Computed values

Calculations on hafnium phosphide (Hf$_3$P$_4$) (#220) with DFT-r2SCAN yield a mass density of 9.132 g/cm^3, a mean nearest-neighbor separation of 2.662 Å, a lattice parameter a of 7.828 Å and a ⟨d⟩ from the P site to its 9 NNs of 2.793 Å.

With DFT-r2SCAN, we obtain for barium zirconium nitride (BaZrN$_2$) (#122) a mass density of 5.480 g/cm^3, a mean nearest-neighbor separation of 2.250 Å, a lattice parameter a of 6.006 Å, a c-axis length of 8.622 Å and a shortest interatomic distance involving Zr of 2.079 Å.

With DFT-r2SCAN, we obtain for Mg$_4$OTe$_3$ (#160) a mass density of 3.689 g/cm^3, a mean nearest-neighbor separation of 2.491 Å, a lattice parameter a of 4.276 Å, a c-axis length of 42.30 Å and a ⟨d⟩ from the O site to its 4 NNs of 2.359 Å.

With DFT-r2SCAN, we obtain for iron platinum boride (Fe$_3$PtB$_2$) (#42) a mass density of 10.60 g/cm^3, a mean nearest-neighbor separation of 2.212 Å, a lattice parameter a of 4.376 Å, a lattice constant b of 7.335 Å, a c-axis length of 7.502 Å and a ⟨d⟩ from the Pt site to its 15 NNs of 2.584 Å.

Calculations on sodium iron sulfide (NaFeS$_2$) (#12) with DFT-r2SCAN (remark: not the ground state; doubtful) yield a mass density of 3.115 g/cm^3, a mean nearest-neighbor separation of 2.284 Å, a lattice parameter a of 11.67 Å, a lattice constant b of 5.041 Å, a c-axis length of 5.391 Å and an interaxial angle β in the conventional cell of 106.0 °.

With DFT-r2SCAN, we obtain for Y3LuCo4C4 (I-42m) a mass density of 6.726 g/cm^3, a mean nearest-neighbor separation of 2.034 Å, a lattice parameter a of 5.118 Å, a c-axis length of 13.67 Å, a mean Y–neighbor distance (4 nearest neighbors) of 2.502 Å and a mean Lu–neighbor distance (4 nearest neighbors) of 2.452 Å.

With DFT-r2SCAN, we obtain for the Pt-Ni-Al compound PtNi$_2$Al$_3$ (#123) a mass density of 8.609 g/cm^3, a mean nearest-neighbor separation of 2.515 Å, a lattice parameter a of 2.934 Å, a c-axis length of 8.813 Å and a ⟨d⟩ from the Pt site to its 12 NNs of 2.737 Å.

Calculations on the Sr-Ca-Ag compound Sr$_3$CaAg$_8$ (#8) with DFT-r2SCAN yield a mass density of 6.475 g/cm^3, a mean nearest-neighbor separation of 2.943 Å, a lattice parameter a of 9.504 Å, a lattice constant b of 7.623 Å, a c-axis length of 9.484 Å and an interaxial angle β in the conventional cell of 119.5 °.

Calculations on InOsOCl$_4$ (#12) with r²SCAN+rVV10 yield a mass density of 5.292 g/cm^3, a mean nearest-neighbor separation of 2.298 Å, a lattice parameter a of 11.83 Å, a lattice constant b of 3.684 Å, a c-axis length of 7.000 Å and an interaxial angle β in the conventional cell of 107.8 °.

With DFT-HSE06, we obtain for beryllium manganese selenide (BeMn$_3$Se$_4$) (#160) (remark: not the ground state) a mass density of 4.240 g/cm^3, a mean nearest-neighbor separation of 2.444 Å, a lattice parameter a of 4.043 Å, a c-axis length of 40.65 Å and a ⟨d⟩ from the Mn site to its 4 NNs of 2.546 Å.

Calculations on Zn$_3$Se$_2$O (#36) with DFT-r2SCAN yield a mass density of 5.593 g/cm^3, a mean nearest-neighbor separation of 2.145 Å, a lattice parameter a of 11.35 Å, a lattice constant b of 6.374 Å, a c-axis length of 6.078 Å and a mean O–neighbor distance (4 nearest neighbors) of 2.000 Å.

With DFT-r2SCAN, we obtain for Ga$_2$AlAsO$_7$ (#8) a mass density of 4.750 g/cm^3, a mean nearest-neighbor separation of 1.761 Å, a lattice parameter a of 6.371 Å, a lattice constant b of 8.055 Å, a c-axis length of 5.079 Å and an interaxial angle β in the conventional cell of 108.6 °.

Calculations on europium palladium platinum germanide (Eu$_2$PdPtGe$_6$) (#38) with DFT-PBEsol yield a mass density of 8.819 g/cm^3, a mean nearest-neighbor separation of 2.609 Å, a lattice parameter a of 6.270 Å, a lattice constant b of 6.281 Å, a c-axis length of 9.957 Å and a ⟨d⟩ from the Eu site to its 17 NNs of 3.362 Å.

With DFT-r2SCAN, we obtain for PbSnSr$_6$NF (#216) a mass density of 5.133 g/cm^3, a mean nearest-neighbor separation of 2.780 Å, a lattice parameter a of 10.46 Å and a ⟨d⟩ from the Sr site to its 2 NNs of 2.615 Å.

With DFT-r2SCAN, we obtain for Au$_2$GeTe$_3$ (#44) a mass density of 7.707 g/cm^3, a mean nearest-neighbor separation of 2.671 Å, a lattice parameter a of 4.522 Å, a lattice constant b of 13.13 Å, a c-axis length of 6.165 Å and a ⟨d⟩ from the Au site to its 4 NNs of 2.718 Å.

Calculations on barium zirconium oxide (Ba$_6$ZrO$_8$) (#225) with DFT-r2SCAN yield a mass density of 5.538 g/cm^3, a mean nearest-neighbor separation of 2.445 Å, a lattice parameter a of 10.78 Å and a mean Ba–neighbor distance (6 nearest neighbors) of 2.729 Å.